Simulation summary

Compound & Space group & Method & per-atom electron population of the occupied Ga(4p) states & Occupied Ga 4p band centre relative to EF [eV] \\
\hline
Ru2RhGa3 & P4/mmm, No. 123 & r2SCAN & 2.0 & -4.13 \\